| Formula | Method | Remark | Result |
|---|---|---|---|
| surface reaction Al(CH<sub>3</sub>)<sub>2</sub>(ads) + MoO<sub>2</sub>Br<sub>2</sub>(ads) → Al(CH<sub>3</sub>)<sub>2</sub>Br(ads) + MoO<sub>2</sub>Br(ads) on Mo(111) | harmonic transition-state theory on rev-vdW-DF2 | this method missed its lab check on barriers; the barrier may be too low, as DFT didn't follow the whole path | log10 of the forward rate constant in s⁻¹ (200 °C, per site at unit coverages) 5.9; log10 of the forward rate constant in s⁻¹ (300 °C, per site at unit coverages) 7.0; log10 of the forward rate constant in s⁻¹ (400 °C, per site at unit coverages) 7.8; log10 of the backward rate constant in s⁻¹ (300 °C, per site at unit coverages) 4.1 |
| reaction Si(CH3)3(N(C(CH3)(NCH3))(CH3))* → Si(CH3)2(N(C(CH3)(NCH3))(CH3))* + CH3* on Ru(0001) | harmonic transition-state theory on r2SCAN+rVV10//rev-vdW-DF2 | the same calculation in rev-vdW-DF2 missed its lab check on barriers | log10 of the forward rate constant in s⁻¹ (200 °C) 7.2; log10 of the forward rate constant in s⁻¹ (300 °C) 8.1; log10 of the forward rate constant in s⁻¹ (400 °C) 8.7; log10 of the backward rate constant in s⁻¹ (300 °C, per site at unit coverages) -4.0; log10 of the reaction probability per collision from the gas (300 °C) 0.0 |